Calculated properties

Calculations on cubic NiAl (space group No. 221) (isotropic in-plane tensile strain, (110) orientation, out-of-plane lattice spacing optimized) with r2SCAN yield an average in-plane true stress at 0.8% biaxial strain of 2.76 GPa, an average in-plane true stress at 2% biaxial strain of 6.46 GPa, an average in-plane true stress at 4% biaxial strain of 11.6 GPa, an average in-plane true stress at 6% biaxial strain of 15.5 GPa, an average in-plane true stress at 8% biaxial strain of 18.3 GPa and an average in-plane true stress at 10% biaxial strain of 20.0 GPa. With RPBE, we obtain for cubic InP (space group No. 216) (isotropic in-plane tensile strain, (100) orientation, out-of-plane lattice spacing optimized) an average in-plane true stress at 12% biaxial strain of 6.84 GPa, an average in-plane true stress at 14% biaxial strain of 7.57 GPa, an average in-plane true stress at 16% biaxial strain of 8.25 GPa, an average in-plane true stress at 18% biaxial strain of 8.87 GPa, an average in-plane true stress at 20% biaxial strain of 9.33 GPa and an average in-plane true stress at 22% biaxial strain of 9.67 GPa.